First-principles data

According to DFT (r2SCAN), the S_N–F_N pair in wurtzite GaN in P6_3mc (charge state +1) (remark: such values missed their lab check, which had only other elements) has a Ga 2p binding energy shift relative to defect-free bulk in the initial-state approximation (single atom 1.9 Å from the defect centre) of 0.56 eV, a mean Ga 2p BE shift vs. defect-free bulk in the initial-state approximation (3 atoms 2.6 Å from the defect centre, lower-valued of 2 groups at this distance) of 0.82 eV, a Ga 2p BE(defective) − BE(pristine), initial state only, single atom, higher-valued of 2 kinds of site at 2.6 Å from the defect centre of 0.92 eV, a Ga 2p binding energy shift relative to defect-free bulk in the initial-state approximation (single atom 3.1 Å from the defect centre) of 0.45 eV, a Ga 2p binding energy shift relative to defect-free bulk in the initial-state approximation (single atom 3.5 Å from the defect centre) of 0.25 eV and a Ga 2p binding energy shift relative to defect-free bulk in the initial-state approximation (single atom 3.7 Å from the defect centre) of 0.77 eV. According to DD-PBE0 on HSE06 geometries, Sc on Zr's site in monoclinic ZrO2 in P21/c (charge 0, spin 1/2, about C1 symmetry, nucleus: Zr with 7 O at 2.04 to 2.24 Å, 2.17 Å from the atom with the most spin) (remark: a lower, rearranged state exists; the isotropic part lacks core polarization) has a ⁹¹Zr anisotropic hyperfine coupling constant b (A∥ = a + 2b) of 0.56 MHz. At the PBEsol on rescaled r2SCAN geometries level, the C-P pair (interstitial C and P on Mo's site) in Mo in Im-3m (supercell: 108 sites, separation: 1.76 Å, shared host neighbors: none, Mo neighbors of C: 5) (remark: not checked against measurements; the interaction reaches far, so further shells and periodic images may matter) shows a binding energy of the complex (positive if association is favoured) of 0.885 eV. According to DD-r2SCAN, W_Ti in rutile TiO2 in P4_2/mnm (overall spin moment 0 μB when the defect charge is +2, 1 μB when it is +1) (remark: depends on the cell's size; such values missed their lab check) has a vertical optical transition energy for electron ionization at q = +1 of 1.44 eV. According to DD-PBE0 on HSE06 geometries, F on O's site next to Sr on Hf's site in monoclinic HfO2 in P21/c (charge 0, spin 1/2, on the O site with 3 Hf at a mean 2.08 Å, about C1 symmetry, nucleus: Hf with 7 O at 1.97 to 2.32 Å, 2.1 Å from the atom with the most spin) (remark: this charge is never the stable one; the isotropic part lacks core polarization) has an isotropic hyperfine coupling constant of ¹⁷⁷Hf of -22.4 MHz and a dipolar ¹⁷⁷Hf hyperfine coupling constant T (A∥ = a_iso + 2T) of -1.09 MHz. At the RPBE level, Ta_Ir at the Σ3 (112)[1-10] STGB in CsCl-type IrAl (0.88 nm² per solute atom) (remark: not checked against measurements) shows a Rice-Wang embrittlement energy per solute atom, signed negative for embrittlers and positive for cohesion enhancers, solute not redistributed after cleavage of -0.20 eV. At the r2SCAN with semicore states level, a Zn atom (bonded to 4 O at 1.95 to 2.01 Å) in amorphous indium-zinc oxide (1:2 In:Zn) (defect-free quenched configuration #3) (remark: such values missed their lab check; a learned potential made the glass) shows a C_Q (e²qQ/h) of ⁶⁷Zn of 19.0 MHz. At the hybrid DFT (HSE06) level, a Si atom (bonded to 3 O at 1.61 to 1.62 Å and 1 B at 2.09 Å; bonded to the added B; 0.3 Å into the Si from the interface) at a Si dangling bond (backed by three Si, a model of the Pb1 centre) with B in place of the Si (charge 0; 1.1 Å into the Si from the interface) in a stack of SiO2 film on the Si(001) substrate (remark: one small model of the interface) shows a ground-state Si partial charge from intrinsic atomic orbitals of 1.55 e. According to rev-vdW-DF2, CH3CH2CH2CH on Al/Cu-terminated η2-CuAl(001) (axis setting b < c < a) has a net Bader charge of the adsorbate of -1.30 e, a ΔWF on adsorption, 1.23 nm² per adsorbate of 0.05 eV and a highest adsorbate normal-mode frequency (harmonic approximation) of 3004 cm-1. According to DFT (r2SCAN), an O atom (bonded to 2 In and 1 Ga; 3.10 Å from the defect) at an O vacancy (charge 0; the missing O was bonded to 3 In and 1 Zn; nearest metals In at 1.9 Å, In at 2.2 Å, Zn at 2.5 Å, In at 2.6 Å and Ga at 3.2 Å) in amorphous InGaZnO_x (In/Ga/Zn molar ratio 4/1/1) (remark: such values missed their lab check; a learned potential made the glass) has a ¹⁷O quadrupole coupling constant (C_Q) of 3.77 MHz and a η_Q of 0.33. At the optB88-vdW//rev-vdW-DF2 level, bond scission in SiH3SiH* to give SiH3* and SiH* on ZrSi2(021) with Si termination (axis convention c < a < b) (remark: the same calculation in rev-vdW-DF2 missed its lab check; a bond is so stretched that an adsorbate may be little more than its pieces; the barrier may be far too high, as the path may not begin at the reactant's lowest pose; the path may not begin at the reactant's pose) shows an activation energy from the adsorbed reactant of 0.56 eV. At the rev-vdW-DF2//r2SCAN+rVV10 level, a neutral Pb atom on Si's site in clean Si(001)-2×1 with −3.0% in-plane biaxial strain (A = 2.22 nm² per surface cell) (remark: r2SCAN+rVV10 missed its lab check) shows an energy change on moving the atom from the ninth to the sixth layer of -0.05 eV. According to HISS, an O vacancy near the interface of amorphous La2O3 on amorphous HfO2 (0.5 Å into the amorphous HfO2 from interface 1, at a site bonded to 2 Hf + 2 La) (remark: one site in one model; shallow levels aren't counted; a lower structure may be missing) has a thermodynamically stable charge state with E_F at the valence band maximum of amorphous La2O3 of 2 e and a q at E_F = E_CBM of amorphous La2O3 of -2 e. At the r2SCAN on r2SCAN+rVV10 geometries level, the reaction Ga-O + HCl → Ga-Cl + H-O of one molecule with one Ga-O bond in InGaZnO4 in the amorphous state (single site chosen for a low-energy TS and product: bond length 1.91 Å, Ga under attack bound to 5 O, departing O bound to 3 Ga with angles of 125° and 131° to that bond) (remark: the same calculation in r2SCAN+rVV10 missed its lab check on reaction energies; a learned potential made the glass; other bonds change too; the search is unsure in glasses with a metal; the molecule falls apart with no barrier; includes a lasting rearrangement of the glass) shows an energy of reaction from the separated gas molecule and glass, negative when energetically favored of -0.63 eV. According to PBEsol on HSE06 geometries, the O_C–Mg_C pair in C in Fd-3m (charge -1, spin 1/2, about Cs symmetry, nucleus: Mg with 1 O at 1.75 Å and 10 C at 1.84 to 2.56 Å, part of the defect, 2.55 Å from the atom with the most spin) has a ²⁵Mg nuclear quadrupole coupling constant of 14.5 MHz and a net spin within the atom's Voronoi cell of 0.011 electrons. According to HISS, a Si vacancy near the interface of a pseudomorphic Ge layer grown on Si(001) (Δz = 4.8 Å into Si from interface 1, site with coordination 4 (all Si)) (remark: one site in one model; one charge is only metastable; the same calculation in HSE06 missed its lab check) has a thermodynamic transition level ε(0/-1) relative to the Ge valence band maximum of -0.12 eV. According to DFT (r2SCAN), an O atom (bonded to 3 Ga; 3.73 Å from the defect) at an O vacancy with one H 2.2 Å away (charge -1; as H on metal; the missing O was bonded to 3 Ga; the metals nearest to the vacant site are Ga at 1.5 Å, Ga at 1.6 Å, Ga at 2.2 Å, In at 3.2 Å and Ga at 3.4 Å) in amorphous In-Ga oxide (In:Ga = 1:5) (remark: such values missed their lab check; a learned potential made the glass; metals trap two of the electrons, and in HSE06 such forms are almost never as stable as charge +1) has a ¹⁷O quadrupole coupling constant (C_Q) of -3.98 MHz and a η_Q of 0.61. According to LAK on r2SCAN geometries, an O atom (bonded to 2 Ga and 1 Zn at 1.83 to 1.92 Å) in amorphous InGaZnO_x (In/Ga/Zn molar ratio 1/2/1) (defect-free quenched configuration #5) (remark: such values missed their lab check; a learned potential made the glass) has a ¹⁷O quadrupole coupling constant (C_Q) of -4.00 MHz. According to RPBE ΔSCF on r2SCAN+rVV10 geometries, a Ru atom (bonded to 6 C, and to 4 W of the surface) of intact adsorbed RuCp2 on bare W(110) surface (0.88 nm⁻² coverage) (remark: not checked against measurements; partly dissociated, with a bond stretched by over 18%; less sure for a transition metal in a compound) has a core-level Ru 3d5/2 binding-energy shift (relative to Ru bonded to 10 C in gaseous RuCp2, after adding the adsorbate-free surface's work function) of -1.17 eV. At the r2SCAN+rVV10 level, the etch step *AsH + HF(g) → F (on 1 Ga) + *AsH-H (HF splitting its H-F bond; once the site has reacted with 1 HF) on bare In0.5Ga0.5As(110) (1.46 nm² cell) (remark: the alloy is an ordered stand-in) shows a ΔZPE‡ (relative to the adsorbed state) of -0.03 eV, a transition-state ZPVE relative to that of the separated reactants of 0.02 eV, a ZPE correction to the reactant adsorption energy of 0.05 eV and a change in zero-point energy from the separated reactants to the product of 0.00 eV. At the r2SCAN+rVV10 level, the reaction As-As + HCl → As-Cl + H-As of one molecule with one As-As bond in amorphous As2Se3 (at one 2.53 Å bond picked for a low product, with the attacked As bonded to 2 Se and 1 As, and the leaving As to 1 Se and 2 As at angles of 85° and 95° to the bond, at the transition state) (remark: a learned potential made the glass) shows an imag. freq. (rest of host fixed) of 897 cm-1, a distance between the attacked and leaving As atoms of 3.03 angstrom, an internuclear distance r between the attacked arsenic and the chlorine of the attacking molecule of 2.78 angstrom, an interatomic distance between the reacting molecule's Cl and the migrating H of 1.70 angstrom and a distance between the leaving-group arsenic and the transferring hydrogen of 1.83 angstrom. According to DFT (LDA), P21/c ZrO2 with 6.25% of the cations replaced by Sn (epitaxial constraint: polar phase (111), biaxial strain 0%, orientation of lowest energy for this phase, 1 SQS, Zr30Sn2O64) (remark: not checked against measurements; the monoclinic phase is strongly distorted) has a shortest cell edge in the pseudocubic setting of 5.041 angstrom, an intermediate pseudo-cubic cell parameter of 5.148 angstrom and a largest pseudocubic lattice parameter of 5.346 angstrom. At the r2SCAN-D4/SMD//B3LYP-D4 level, HF-induced splitting of Sc(OH)F(H2O)-OSc(OH)2(H2O) (Sc2O3 model cluster) at its Sc–O bond with H3O⁺ as co-reactant under aqueous conditions (3 additional explicit water molecules, 1 M preassociated etchant, incoming ligand binds to the metal first) (remark: this method missed its lab check; the change with temperature is unreliable; another path, with a much lower barrier, may be taken instead; the metal has fewer neighbors than in many solids, so may react far more easily than its film; the metal may hold too few waters; ωB97M-V's barriers on metals are below measured ones; forms with a further bridge, which can be much lower, were left out) shows a log10 of the pseudo-first-order Eyring rate constant per bond in s⁻¹ at 80 °C and 1 mol/L preassociated etchant of 6.9. At the RPBE//r2SCAN+rVV10 level, the etch step (*CH2)SiF(CH3)2 + HF(g) + H2O(g) → *CH3 + H2O(g) + SiF2(CH3)2(g) (HF breaking the last Si-C back bond, with H2O as the proton's relay) on hydroxylated α-cristobalite SiO2(101) (4.9 OH/nm², single silanols) (simulation cell of 1.63 nm²) (remark: r2SCAN+rVV10 missed its lab check on barriers) shows an activation energy E_a with respect to the adsorbed reactant state of 2.26 eV, a transition state energy E_TS referenced to the free reactants of 1.48 eV and a reverse barrier height measured from the adsorbed product state of 3.11 eV. At the DFT-PBEsol level, perovskite-type CaTiO3 co-doped on the Ca sublattice with 1 La and 1 Li per 8 formula units (minimum-energy configuration among those sampled, fully optimized, Pm symmetry, a ≤ b ≤ c in pseudocubic notation, monodomain, clamped-cell response at 0 K) (remark: the same calculation in r2SCAN+rVV10 missed its lab check; the perovskite cell's tilts and polarity may come from its cation order; seems to include a switch that may be irreversible; the cell is polar, so this may be a frozen ferroelectric's response; r2SCAN+rVV10 overestimates undoped CaTiO3's permittivity) shows a b-axis large-signal dielectric constant κ for a ±1 MV/cm field swing of 175, an induced polarization along b at 1 MV/cm (stiffer sense) of 9.37 μC/cm2, an ESD at 1 MV/cm along b (stiffer bias polarity) of 4.08 J/cm³, an induced dipole moment per unit volume at 1 MV/cm along the dielectrically softer sense of b of 21.39 μC/cm2 and a volumetric capacitive energy density at 1 MV cm⁻¹ along b, for the field sign giving the larger induced polarization of 9.49 J/cm³. At the HSE06 + transition-state theory with a kT/h prefactor level, a regular O atom near the interface of amorphous SiO2 on β-Ga2O3(-201) (0.4 Å into the amorphous SiO2 from interface 1, total charge +1, reaction: O-H → H on another O, sought towards the channel's middle) (remark: one path at one site in one model; not checked against measurements) shows a log10 k_−1 (k_−1 in s⁻¹, reverse step, ZPE-corrected) at 125 °C of 8.7 and a log10 k_−1 (k_−1 in s⁻¹, reverse step, ZPE-corrected) at 400 °C of 10.7. According to DFT (r2SCAN), the C_i–Sn_Si pair in diamond cubic Si (overall spin moment 1 μB when the defect charge is +1, 0 μB when it is 0) (remark: such values missed their lab check) has an emission linewidth at 0 K for electron capture by the +1 charge state of 0.12 eV. According to HSE06 on r2SCAN geometries, an H atom (neighbours In at 1.90 Å (which has 4 O), In at 1.94 Å (4 O); nearest O at 2.52 and 2.60 Å) at an O vacancy holding two H (charge 0; as two H on metals; the missing O was bonded to 3 In and 1 Ga; nearest metals In at 1.9 Å, In at 2.1 Å, Ga at 2.4 Å, In at 2.5 Å and In at 3.9 Å) in amorphous indium-gallium oxide (1:1 In:Ga) (remark: such values missed their lab check, which had only other elements; a learned potential made the glass) has a ²H C_Q of 0.049 MHz and a η_Q of 0.27. At the r2SCAN+rVV10 level, the reaction H* + H* → H2(g) (recombinative desorption) at facing atoms of two dimer rows (Ge-H and Ge-H) on (001)-(2×1) surface of Ge, clean away from the reaction site (A = 2.56 nm² per surface cell) (remark: not checked against measurements) shows an energy change of reaction, final state = separated products of 0.84 eV, a ΔE_r to the adsorbed product state, prior to desorption of 0.78 eV and a desorption energy of the gaseous product of 0.06 eV. According to r2SCAN ΔSCF on HSE06 geometries, an In atom (bonded to 4 O at 2.09 to 2.15 Å and 1 F at 2.24 Å; bonded to the added F; 0.7 Å into the amorphous Al2O3 from the interface) at an O vacancy with added F (charge +1; 1.2 Å into the amorphous In3GaZn2O8 from the interface) in a stack of amorphous Al2O3 on an amorphous In3GaZn2O8 substrate (remark: atoms' shifts narrowly missed their lab check; one small model of the interface) has an E_B(In 3d, with defect) − E_B(In 3d, same atom without defect) of 0.72 eV. At the r2SCAN + T-matrix and Boltzmann transport level, As_O in rutile SnO2 in P4_2/mnm (q = +5, As relaxed off-site to a vacancy–interstitial-like geometry, no electron–phonon scattering, defect density 1e20 cm⁻³, isotropic average) (remark: this method missed its lab check on dopants that give free carriers; the defect's scattering is probably a little low; its structure depends on the supercell's size) shows a κ_L at 200 K of 25.9 W m⁻¹ K⁻¹, a κ_L at 400 K of 16.2 W m⁻¹ K⁻¹ and a κ_L at 600 K of 12.2 W m⁻¹ K⁻¹. According to ωB97M-V/C-PCM//B3LYP-D4, the aqueous oxidation of the Ge-Ge bond of Ge(OH)2F-GeH3 (a cluster model of germanium) by peracetic acid (3 further explicit waters, etchant at 1 mol/L, a second alternative to the lowest path found, multistep oxidation) (remark: this method missed its lab check; probably too high, as this functional overestimates saddles with a long O-O bond; ωB97M-V's barriers for Ge and SiGe are far above those from measured etch rates) has a Gibbs free energy of activation ΔG‡ at 25 °C for the greatest climb from the reactants or any previously reached minimum of 110.8 kJ mol⁻¹.